DFT results

a-InGaZnO₄ obtained at a quenching rate of 270 K ps⁻¹, Zn atom (bonded to 4 O; 2.28 Å from the defect) at interstitial H (charge -1; as a hydroxyl; nearest metals Zn at 2.3 Å, In at 2.5 Å, In at 2.6 Å, In at 2.7 Å and In at 2.9 Å) by DFT (r2SCAN) (remark: not checked against measurements; a learned potential made the glass; metals trap two of the electrons, and in HSE06 such forms are almost never as stable as charge +1; without the cell's charged background, about 0.2 eV higher per unit of positive charge; with the core hole its sign may differ) -> Zn 1s binding energy shift without final-state effects, relative to the Zn average in the defect-free film 0.05 eV, initial-state contribution to the Zn 1s binding energy shift, referenced to the same atom with no defect present -0.16 eV
single Cu-for-Ni substitution 1.6 Å under the mixed Ni–Si termination of NiSi(010), lattice constants ordered b < a < c by rev-vdW-DF2 (remark: this method missed its lab check on pure metals) -> incorporation energy of Cu in place of Ni with respect to crystalline Cu and ferromagnetic crystalline Ni 1.19 eV, segregation energy relative to the equivalent site 5.0 Å below the surface (negative if this site is favored) -0.09 eV
non-crystalline Hf₀.₅Zr₀.₅O₂ layer over a non-crystalline SiO₂ underlayer, Zr atom (bonded to 7 O at 2.03 to 2.80 Å; 4.9 Å into the amorphous Hf0.5Zr0.5O2 from the interface) in a stack by PBEsol ΔSCF on HSE06 geometries (remark: atoms' shifts narrowly missed their lab check; one small model of the interface) -> Zr 3d CLS vs. mean BE inside a-Hf₀.₅Zr₀.₅O₂ -0.21 eV, initial-state Zr 3d core-level shift with respect to the average line position inside the a-Hf₀.₅Zr₀.₅O₂ -0.23 eV, core-hole screening contribution to the Zr 3d shift with respect to the average line in the interior of the amorphous Hf₀.₅Zr₀.₅O₂ 0.02 eV
amorphous Ga-Zn oxide (Ga:Zn = 1:1), Zn atom (bonded to 4 O at 1.96 to 2.10 Å), defect-free, quenched sample 2 by HSE06 on r2SCAN geometries (remark: such values missed their lab check; a learned potential made the glass) -> ⁶⁷Zn quadrupole coupling C_Q (eQV_zz/h) 16.0 MHz
SiFI₂⁺ + Br + 2e⁻ channel in electron ionization of gaseous SiFBrI₂ by CCSD(T)//ωB97X-D3(BJ) (remark: not checked against measurements) -> thermodynamic threshold (T = 0 K) 11.29 eV
conversion of adsorbed CH₃CH and adsorbed oxygen into adsorbed CH₂CH and adsorbed OH on Ru(10-11) by optB88-vdW//rev-vdW-DF2 (remark: not checked against measurements) -> reaction energy with each species adsorbed separately 0.36 eV
wurtzite AlN with Zn on 12.5% of the cation sites and Mo on 4.17% of the cation sites, stress-free, one quasi-random Al40Zn6Mo2N48 cell by r2SCAN+rVV10 -> mean Bader charge on Al atoms 2.50 e, mean Bader charge on Zn atoms 1.10 e, mean Bader charge on Mo atoms 2.26 e, mean Bader charge on N atoms -2.31 e
monoclinic HfO₂ (P2₁/c, No. 14), Ni_Hf, charge +1, spin 1/2, about C1 symmetry, nucleus: Hf with 7 O at 2.04 to 2.37 Å, 2.37 Å from the atom with the most spin by r2SCAN on HSE06 geometries (remark: hardly checked against measurements for such a metal; a lower, rearranged state exists; the ground state is unsure; the isotropic part lacks core polarization) -> isotropic hyperfine coupling constant of ¹⁷⁷Hf -11.3 MHz, ¹⁷⁷Hf anisotropic hyperfine parameter b (A∥ = a + 2b) -0.48 MHz
NiAl (Pm-3m), interstitial Cl, most stable site, Cl next to 2 Ni and 2 Al, Cl taken from Cl2 gas by PBEsol on rescaled r2SCAN geometries (remark: not checked against measurements; the small cell strains the interstitial, raising its energy) -> solution energy E_sol excluding zero-point energy 5.16 eV, ΔE_sol (with r2SCAN ZPE correction) 5.21 eV
gas-phase reaction Co(dmp)2 → Co(dmp) + dmp, dmp: 3-dimethylaminopropyl by ωB97M-V//PBE0-D3(BJ) (remark: not checked against measurements; a ground state's spin is unsure) -> bond dissociation enthalpy (BDE) at 298 K 308.9 kJ/mol, Gibbs free energy change of the reaction at 298 K and 1 bar 232 kJ/mol, Gibbs free energy change of the reaction at 500 K and 1 bar 180 kJ/mol, Gibbs free energy change of the reaction at 700 K and 1 bar 128 kJ/mol
bare, unpassivated (001) surface of the C54 polymorph of TiSi₂, surface Ti atom (bonded to 8 Si, and to Cl of the adsorbate; level with the adsorbate-free surface's top heavy atom; one of 3 alike) beside reacted SiCl4 (split into Cl3Si (on Si and Ti) and Cl (on Ti)), surface coverage 0.64 nm⁻² by r2SCAN on r2SCAN+rVV10 geometries (remark: the thin slab distorts; the surface is metastable, as it has a lower form; other products may be lower) -> Bader charge on Ti in the ground state 1.27 e, Bader charge of Ti with the core hole (hole charge included) 0.86 e, range of initial-state Ti 2p3/2 core-level shifts among like atoms (max − min) 0.33 eV
ZrCu5 (F-43m), r2SCAN structure by r2SCAN + Boltzmann transport with a constant mean free path (remark: not checked against measurements) -> transverse Lorentz-force magnetoresistance Δρ/ρ (mean over three axes, B × MFP = 100 T nm) 0.76 %, transverse Lorentz-force magnetoresistance Δρ/ρ (mean over three axes, B × MFP = 1000 T nm) 28 %, orbital LMR at B × MFP = 100 T nm (mean of three axes) 0.38 %, orbital LMR at B × MFP = 1000 T nm (mean of three axes) 8.6 %
amorphous InGaZnO_x (In/Ga/Zn molar ratio 4/1/1), O atom (bonded to 3 In and 1 Zn at 1.99 to 2.40 Å), melt-quench model no. 3, without defects by r2SCAN with semicore states (remark: such values missed their lab check; a learned potential made the glass) -> ¹⁷O quadrupole coupling C_Q (eQV_zz/h) -2.55 MHz
model native CuO_x surface (Cu₂O(100), 5.6 bridge-bonded OH per nm²) relative to an amorphous SiO₂ surface (4.1 OH per nm²), initial uptake of bis(cyclopentadienyl)cobalt with no inhibitor, 10 Pa precursor partial pressure by transition-state theory on r2SCAN+rVV10 (no better than guessing on published processes) (remark: this method missed its lab check on sticking probabilities; first steps on ideal surfaces, not a film's selectivity; one patch of a glass that a learned potential made; the slab has a lower form; this approach missed its lab check on selectivity) -> log₁₀ of the uptake selectivity ratio, oxidized Cu over SiO₂, at 150 °C -4.1, log₁₀ of the uptake selectivity ratio, oxidized Cu over SiO₂, at 250 °C -3.7, log₁₀ of the uptake selectivity ratio, oxidized Cu over SiO₂, at 350 °C -3.2
dissociative electron ionisation of an isolated IrOBr molecule giving neutral IrBr, O⁺ and 2 outgoing electrons by PBE0-D3(BJ)//ωB97X-D3(BJ) (remark: not checked against measurements) -> thermodynamic threshold (T = 0 K) 18.79 eV
surface reaction NbF₅* + Si* → NbF₄* + SiF* on the Si-terminated NbSi₂(10-12) surface by rev-vdW-DF2 -> Nb-F bond length in the transition state (breaking bond) 2.02 Å, fluorine-silicon distance in the activated complex (bond being formed) 2.27 Å, imaginary frequency of the transition state (magnitude, rigid slab) 132 1/cm, Q_ads^TS (Bader, net) -1.17 e, zero-point energy correction to the forward activation energy -0.02 eV
O vacancy near the a-HfO₂/monolayer-MoS₂ interface, 3.1 Å into the amorphous HfO2 from interface 1, total charge +1, reaction: H in the O vacancy → the vacancy + H on a nearby anion by HSE06+D3(BJ) + transition-state theory with a kT/h prefactor (remark: one path at one site in one model; not checked against measurements) -> log₁₀ of the forward reaction rate (s⁻¹) including zero-point energy at 125 °C -17.3, log₁₀ of the forward reaction rate (s⁻¹) including zero-point energy at 400 °C -4.7
Zn₂SiO₄ in non-crystalline form, reaction Si-O + H2O → Si-OH + H-O of one molecule with one Si-O bond, reaction at Si in 4-fold O coordination, cleaving a representative 1.65 Å bond to O that is linked to 1 Si and 2 Zn at 117° and 134° to the cleaved bond by r2SCAN on r2SCAN+rVV10 geometries (remark: the same calculation in r2SCAN+rVV10 missed its lab check on reaction energies; a learned potential made the glass; other bonds change too; the search is unsure in glasses with a metal) -> reaction energy ΔE referenced to the isolated molecule and the bare glass, negative if favorable 0.57 eV
Cl interstitial in a TiN(001)/amorphous HfO₂/TiN(001) stack containing 5.2 additional O per nm², interface #1, 2.3 Å from the electrode's outermost atomic layer, 8.6×10¹³/cm² by LAK (remark: one site in one model; the defect moves or rebonds away from this site; includes a wider rearrangement of the stack; not checked against measurements) -> formation energy with EF at the electrode Fermi level, relative to Cl₂ molecules 0.57 eV
4H-SiC (P6₃mc, No. 186), Bᵢ, at the global minimum of its migration energy profile by hybrid DFT (HSE06) (remark: not checked against measurements) -> relaxation volume ΔV_rel of the +1 charge state, Fermi energy at the valence band edge 2.4 Å^3, ΔV_rel (q = +1, EF = EC) 2.8 Å^3
Ti-alloyed polar Pca2₁ ZrO₂ with Ti on 6.25% of cation sites, (111) thin film, in-plane biaxial strain +2%, one Zr₃₀Ti₂O₆₄ quasirandom supercell, homogeneous ferroelectric switching along the Pbcm path in which O²⁻ penetrates the cation planes by r2SCAN+rVV10 -> volume per cation site at the transition state 33.80 Å^3, calculated band-gap energy (at the transition state) 3.45 eV
gas-phase dissociative electron attachment e⁻ + B(allyl)Cl2 → B(allyl)Cl + Cl⁻ by PBE0-D3(BJ)//ωB97X-D3(BJ) (remark: not checked against measurements) -> thermodynamic threshold (T = 0 K) 0.81 eV
In₂O₃ (cubic, Ia-3) with a substitutional Si content of 9.5×10²⁰/cm³ (3.12% of In lattice sites), r2SCAN cell dimensions of the dopant-free crystal, periodic neutral dopants on 6-coordinate sites with O ligands, local point group -3, spin-orbit effects excluded by TASK on r2SCAN geometries (remark: the same calculation in HSE06 missed its lab check; another form is close in energy, and other methods may prefer it) -> Moss–Burstein shift from rigid-band filling of the pure host to the same electron concentration 1.128 eV, m*e,opt of the undoped host in the RBA at matched carrier density 0.397 m_0, bare plasma energy for the same number of electrons in the rigid bands of the undoped host 1.82 eV
hydroxylated rutile SnO₂(110) with 4.7 terminal OH and 4.7 bridging OH per nm², reaction O-H* + In(NMe2)3 → O-In(NMe2)2* + HNMe2 (first ligand exchange), surface supercell of 1.29 nm² by r2SCAN+rVV10 (remark: sensitive to the slab's thickness) -> zero-point energy correction to the reaction energy from the separated reactants to the separated products 0.02 eV
Si₀.₅Ge₀.₅(100) (2×1) reconstruction with one H on each atom of the dimers, etch step (*Ge)2Ge(OH)2 + H2O(g) → (*Ge)Ge(OH)3 + *GeH (H2O breaking the Ge-Ge back bond; once the site has reacted with 1 H2O), cell area 1.22 nm² by r2SCAN+rVV10 (remark: one random arrangement of the alloy) -> new germanium–oxygen bond length in the product 1.79 Å, new germanium–hydrogen bond length in the product 1.53 Å
gas-phase dissociative ionization e⁻ + SiF3(NHMe) → SiF2(NHMe) + F⁺ + 2 e⁻ by CCSD(T)//ωB97X-D3(BJ) (remark: not checked against measurements) -> thermodynamic threshold (T = 0 K) 24.40 eV
clean Co(0001), ordered monolayer of the sulfonic acid C4H10O3S (R-SO3H → RSO3* + ½ H2, R = butyl), coverage 3.81 molecules nm⁻², 1 per surface cell by optB88-vdW on rev-vdW-DF2 geometries (remark: not checked against measurements; noisy by about 0.05 eV) -> substrate workfunction (WF) before SAM deposition 5.23 eV
gas-phase ion-pair formation e⁻ + Ge(OH)(OiPr) → Ge(OH)⁻ + OiPr⁺ (rearranged) + e⁻ by CCSD(T)//ωB97X-D3(BJ) (remark: not checked against measurements) -> thermodynamic threshold (T = 0 K) 9.22 eV
bare W(110), reaction Mo(NtBu)2(NMe2)2 → Mo(NtBu)(NMe2)2* + NtBu* (Mo(NtBu)2(NMe2)2 = bis(tert-butylimido)bis(dimethylamido)molybdenum) at a full inhibitor layer of butylphosphonic acid (bound by BuPO3H2 → PC4H10O3* + ½ H2; 5.4 per nm²), 1.48 nm² cell, gas at 10 Pa by transition-state theory on r2SCAN+rVV10 (remark: not checked against measurements; a structure isn't fully relaxed; a surface atom is drawn up, over an unknown barrier; from a constrained structure, not a true saddle; its electronic state is in doubt; the final products' energy is unknown; the inhibitors move aside, over an unknown barrier; the top may be a constrained point on the way into the layer; with estimated vibrations) -> log10 of the site-normalised net rate (s⁻¹) at 150 °C, parallel reactions not considered -130.7, log10 of the site-normalised net rate (s⁻¹) at 250 °C, parallel reactions not considered -107.0, log10 of the site-normalised net rate (s⁻¹) at 350 °C, parallel reactions not considered -90.8
α-cristobalite SiO₂(101) surface with 2.4 OSi(CH3)3 and 2.4 OH groups per nm², Cl atom (bonded to Al) of intact adsorbed AlMe2Cl, surface coverage 0.61 nm⁻² by r2SCAN on r2SCAN+rVV10 geometries (remark: one of several forms of this termination) -> Bader charge on Cl in the ground state -0.82 e, Bader charge of Cl with the core hole (hole charge included) -0.02 e, Bader electron gain ΔN of the adsorbate in response to core ionization (overestimates the transferred charge) 0.12
amorphous In-Ga-Zn oxide (In:Ga:Zn = 3:1:1), Ga atom (bonded to 5 O; 2.34 Å from the defect) at an O vacancy holding two H (charge +2; as one H on metal and a hydroxyl; the missing O was bonded to 1 In and 3 Zn; nearest metals In at 2.0 Å, Zn at 2.1 Å, Zn at 2.3 Å, Zn at 2.8 Å and Zn at 3.1 Å) by DFT (r2SCAN) (remark: not checked against measurements; a learned potential made the glass; without the cell's charged background, about 0.2 eV higher per unit of positive charge; with the core hole its sign may differ) -> Ga 1s binding energy shift without final-state effects, relative to the Ga average in the defect-free film -0.34 eV, initial-state contribution to the Ga 1s binding energy shift, referenced to the same atom with no defect present 0.28 eV
monoclinic P21/c ZrO₂ co-doped with Al (12.5%) and W (6.25%) on the cation sublattice, fully relaxed, single Zr₂₆Al₄W₂O₆₄ SQS by DFT (LDA) (remark: not checked against measurements) -> average high-frequency dielectric constant ε∞ 5.24